Calculated properties

substitutional Sc on a top-layer N site of the TiN(100) surface, Sc moves off-site on relaxation
functional: BEEF-vdW on rescaled rev-vdW-DF2 geometries
remark: the same calculation in rev-vdW-DF2 missed its lab check on pure metals; magnetic, but relaxed without spin; metastable, as the impurity lies lower away from the site
substitution energy E_sub, Sc on N site, μ_Sc = μ(bulk Sc), μ_N = μ(NH3, gas) − 3/2 μ(H2): 3.81 eV
E_segr from a like site at 4.3 Å depth to this site (negative if exothermic): -5.72 eV

In_P point defect near the interface of a coherent In0.5Ga0.5As epilayer on InP(001), depth 2.1 Å in InP from interface 1, 4 In nearest neighbours
functional: HISS
remark: one site in one model; one charge is only metastable; the same calculation in HSE06 missed its lab check
E(+2/+1) − E_V, with E_V of In0.5Ga0.5As: -0.08 eV
E(-1/-2) − E_V, with E_V of In0.5Ga0.5As: 1.04 eV

dissociation of adsorbed SiH3Cl into adsorbed SiH3 and adsorbed Cl on the Si-terminated (111) surface of CoSi2 precovered with 9.9 Cl per nm², simulation cell of 1.12 nm² in the surface plane
functional: r2SCAN+rVV10//rev-vdW-DF2
remark: the same calculation in rev-vdW-DF2 missed its lab check on clean surfaces' barriers; the layer has a lower arrangement that the search missed; the saddle has no imaginary mode on a rigid slab; the layer rearranges into a higher form than its reference, and a lower one may exist; may include a further rebuilding of the surface; DFT didn't follow the whole path; it binds differently on the clean surface
ΔE_TS relative to the clean surface (gas-phase reference for both): 2.54 eV

zinc-blende GaAs in F-43m, Na on Ga's site, charge -1, spin 1/2, about C3v symmetry, nucleus: Ga with 4 As at 2.45 to 2.46 Å, 4.2 Å from the atom with the most spin, mean of 3 alike
functional: HSE06 hybrid DFT
remark: the isotropic part lacks core polarization
⁶⁹Ga isotropic hyperfine coupling: -8.30 MHz
dipolar hyperfine coupling T(⁶⁹Ga) (A∥ = A_iso + 2T): -0.35 MHz